4H-SiC, arsenic–magnesium complex ($\mathrm{As_{Si}}$–$\mathrm{Mg_{Si}}$), 4H polytype, charge -1, C1 symmetry, local vibrational mode: the 4th highest of 5, mostly of atoms other than the defect's Mg, in a phonon gap
functional: r2SCAN
remark: its lab check passed, but had no case like this; the structure may be metastable in r2SCAN
harmonic isotopic frequency shift on replacing ²⁴Mg with ²⁶Mg at the defect's Mg site: -1.9 cm⁻¹

a free-standing (101) film of 6 cation layers cut from tetragonal (P42/nmc) ZrO2, indexed on a 3.6 × 3.6 × 5.2 Å cell, with 2 H2O taken up on each face, doped with 2 Gd for Zr and 1 O vacancy per 45 Å² cell, dopants in the second cation layer
functional: PBEsol on r2SCAN+rVV10 geometries
remark: not checked against measurements; includes a lasting rearrangement of the host
dissolution energy of bixbyite Gd$_2$O$_3$ with displaced host cations forming monoclinic ZrO$_2$: -0.465 eV per Gd

amorphous In-Ga-Zn oxide (In:Ga:Zn = 3:2:1), O atom (neighbours Ga at 1.83 Å (which has 4 O), In at 2.08 Å (5 O), In at 2.23 Å (6 O); 2.41 Å from the defect) at an O vacancy holding one H (charge -1; as H on metal; the missing O was bonded to 2 In and 2 Ga; nearest metals Ga at 1.7 Å, Ga at 1.9 Å, In at 2.9 Å, In at 3.4 Å and In at 3.4 Å)
functional: r2SCAN
remark: not checked against measurements; a learned potential made the glass; it may ionize in a larger cell; metals trap two of the electrons, and in HSE06 such forms are almost never as stable as charge +1; includes a lasting rearrangement of the glass; without the cell's charged background, about 0.2 eV higher per unit of positive charge; with the core hole its sign may differ
initial-state ΔBE(O 1s) vs. the O mean in the defect-free film: 0.40 eV
O 1s BE shift (initial state only, same atom, defective minus pristine): 0.94 eV

rutile GeO$_2$ (P4$_2$/mnm), nitrogen–nitrogen complex ($\mathrm{N_{O}}$–$\mathrm{N_{O}}$), charge 0, spin 1, about C2h symmetry, nucleus: N with 3 Ge at 1.91 to 1.94 Å, part of the defect and with the most spin, mean of 2 alike
functional: DD-PBE0 on HSE06 geometries
isotropic hyperfine parameter A$_{iso}$ of ¹⁴N: 16.7 MHz
dipolar hyperfine coupling T of ¹⁴N (A∥ = A$_{iso}$ + 2T): 21.2 MHz
¹⁴N quadrupole coupling constant e²qQ/h: 3.90 MHz
spin-up minus spin-down electron count in the atom's Voronoi cell: 0.898 electrons

amorphous In-Zn oxide (In:Zn = 1:2), 24 In atoms, defect-free, quenched sample 4
functional: HSE06 on r2SCAN geometries
remark: such values missed their lab check, which had only other elements; a learned potential made the glass
average magnitude of the ¹¹⁵In quadrupole coupling constant C_Q over all In atoms: 191 MHz
mean absolute ¹¹⁵In quadrupolar coupling constant C_Q over the 14 sites coordinated by 5 O atoms: 180 MHz
mean absolute ¹¹⁵In quadrupolar coupling constant C_Q over the 10 sites coordinated by 6 O atoms: 207 MHz

Ga1 N1, boron–oxygen complex ($\mathrm{B_{Ga}}$–$\mathrm{O_{N}}$), charge +1, Cs symmetry, local vibrational mode: the 9th highest of 10, in a phonon gap
functional: r2SCAN
remark: its lab check passed, but had no case like this
harmonic vibrational frequency: 414 cm⁻¹
harmonic vibrational frequency with the defect's ¹¹B replaced by ¹⁰B: 418 cm⁻¹

SiH$_3$CH$_3$(ads) on (Co,Si)-terminated CoSi(100) with CH$_2$CHCH$_2$(ads) already present at 3.4 nm⁻², 1.17 nm² cell
functional: rev-vdW-DF2
remark: the layer rearranges into a higher form than its reference, and a lower one may exist
net charge of the adsorbed species by Bader analysis: -0.07 e
change in work function due to adsorption: 0.11 eV
maximum harmonic vibrational wavenumber of the adsorbate: 3015 cm⁻¹

protonolysis reaction NbH$_3$F$_2$(g) + H$_2$(g) → NbH$_4$F(g) + HF(g)
functional: collision-limit rate theory on PW6B95-D3(BJ)//ωB97X-D3(BJ)
remark: the same calculation in ωB97M-V missed its lab check on rates; no saddle was found, and the real rate may be far lower
log10 of an upper limit on the rate constant (cm³ molecule⁻¹ s⁻¹) at 100 °C in the high-pressure limit: -38.4
log10 of an upper limit on the rate constant (cm³ molecule⁻¹ s⁻¹) at 200 °C in the high-pressure limit: -31.8
log10 of an upper limit on the rate constant (cm³ molecule⁻¹ s⁻¹) at 300 °C in the high-pressure limit: -27.5
log10 of an upper limit on the rate constant (cm³ molecule⁻¹ s⁻¹) at 400 °C in the high-pressure limit: -24.5

amorphous multicomponent oxide with In, Ga and Zn cations in a mole ratio of 10:1:1, O atom (bonded to 3 In; 3.90 Å from the defect) at interstitial H (charge -1; as a hydroxyl; nearest metals In at 2.5 Å, In at 2.6 Å, In at 2.7 Å, In at 2.7 Å and In at 3.0 Å)
functional: r2SCAN
remark: not checked against measurements; a learned potential made the glass; it may ionize in a larger cell; metals trap two of the electrons, and in HSE06 such forms are almost never as stable as charge +1; includes a lasting rearrangement of the glass; without the cell's charged background, about 0.2 eV higher per unit of positive charge; with the core hole its sign may differ
initial-state ΔBE(O 1s) vs. the O mean in the defect-free film: -0.40 eV
O 1s BE shift (initial state only, same atom, defective minus pristine): -0.23 eV

lone Ti adatom on biaxially stretched graphene (3% tensile strain)
functional: transition-state theory on r2SCAN+rVV10
remark: this method missed its lab check on barriers
single-path hopping rate in the most favorable direction at 25 °C: 910000 s⁻¹
single-path hopping rate in the most favorable direction at 100 °C: 3e+07 s⁻¹
single-path hopping rate in the most favorable direction at 250 °C: 1.6e+09 s⁻¹
single-path hopping rate in the most favorable direction at 400 °C: 1.5e+10 s⁻¹

TiN/o-HfO$_2$/TiN stack in short circuit ((001)-oriented Pca2_1 film, Ti-terminated (111) electrodes), 8 cation planes thick, rock-salt TiN strained to fit the film, abrupt single-domain model, polarization counted from cubic fluorite, with 1 O added for each outermost cation at its top interface, polarized toward the top interface
functional: r2SCAN+rVV10
remark: not checked against measurements; includes any change in the interface's reconstruction
formation energy of the O-rich interface from the stoichiometric one, referenced to O$_2$ at 0 K without correction: -5.57 eV per O added

β-Si$_3$N$_4$, carbon-on-nitrogen substitution ($\mathrm{C_{N}}$), 2c (on the threefold axis) N site, charge +1, C relaxed off the site, no free-carrier scattering, 1e20 defects/cm³, averaged over directions
functional: HSE06 (partly with r2SCAN force constants) + T-matrix and Boltzmann transport
remark: the same calculation in r2SCAN missed its lab check on dopants that give free carriers; the defect's scattering is probably a little low; this method makes the pure crystal's conductivity far too high; a defect's relative effect may be much too large
decrease in the lattice contribution to the thermal conductivity at room temperature: 32 %